{"compound": "MgPbSe2", "space_group": "C2/m, no. 12", "system": "P_Se defect (next to 3 Mg and 3 Pb), substituted fraction x = 1/16", "method": "HSE06 hybrid DFT", "theoretical widest band gap in the vicinity of the Fermi level [eV]": 1.039, "theoretical HOMO-LUMO gap [eV]": 0.000}
{"compound": "Sn3Ge3STe5", "space_group": "P1, no. 1", "system": "neutral v_Sn defect (next to 6 Te), cell size N_atoms = 24", "method": "DFT-LDA", "theoretical widest band gap in the vicinity of the Fermi level [eV]": 0.419, "theoretical HOMO-LUMO gap [eV]": 0.000}
{"compound": "Pb2CdSnSe4", "space_group": "R-3m, no. 166", "method": "mBEEF", "theoretical widest band gap in the vicinity of the Fermi level [eV]": 0.557, "theoretical HOMO-LUMO gap [eV]": 0.557}
{"compound": "In3P2As", "space_group": "Pmm2, no. 25", "method": "HSE06 hybrid DFT", "theoretical widest band gap in the vicinity of the Fermi level [eV]": 1.028, "theoretical HOMO-LUMO gap [eV]": 1.028}
{"compound": "Zn8S4Se3Te", "space_group": "P3m1, no. 156", "method": "HSE06 hybrid DFT", "theoretical widest band gap in the vicinity of the Fermi level [eV]": 1.232, "theoretical HOMO-LUMO gap [eV]": 1.232}
{"compound": "montebrasite (LiHAlPO5)", "system": "Sn_P defect, substituted fraction x = 1/4", "method": "DD-RSH-CAM", "remark": "doubtful", "theoretical widest band gap in the vicinity of the Fermi level [eV]": 6.564}
{"compound": "Ge4Si3", "space_group": "Cm, no. 8", "system": "neutral Li_i defect, cell size N_atoms = 42", "method": "r2SCAN meta-GGA", "theoretical widest band gap in the vicinity of the Fermi level [eV]": 0.712, "theoretical HOMO-LUMO gap [eV]": 0.000}
{"compound": "AgGaBr2I2", "space_group": "P1", "system": "neutral Ga-on-Br antisite (site 1 of 2), 30-atom cell", "method": "DFT (PBEsol)", "theoretical widest band gap in the vicinity of the Fermi level [eV]": 1.662, "theoretical HOMO-LUMO gap [eV]": 1.662}
{"compound": "alpha-GeSe", "experimental value": "band gap = 1.08 eV (indirect)", "method": "HSE06 hybrid DFT", "theoretical widest band gap in the vicinity of the Fermi level [eV]": 1.342, "theoretical HOMO-LUMO gap [eV]": 1.342}
{"compound": "HfSn3S5Se3", "space_group": "Pm, no. 6", "method": "N12-SX", "theoretical widest band gap in the vicinity of the Fermi level [eV]": 1.196, "theoretical HOMO-LUMO gap [eV]": 1.196}
{"compound": "2H-YCuO2", "experimental value": "YCuO2 (phase not stated): optical gap = 3.5 eV", "method": "HSEsol", "theoretical widest band gap in the vicinity of the Fermi level [eV]": 3.906, "theoretical HOMO-LUMO gap [eV]": 3.906}
{"compound": "Ra2ScCuO4", "space_group": "P4/mmm, no. 123", "system": "Mn_Sc defect, substituted fraction x = 1/4", "method": "DSH", "theoretical widest band gap in the vicinity of the Fermi level [eV]": 4.856, "theoretical HOMO-LUMO gap [eV]": 4.856, "total spin moment ms of the cell [μB]": 4, "maximum spin magnetic moment on a single atom [μB]": 3.671}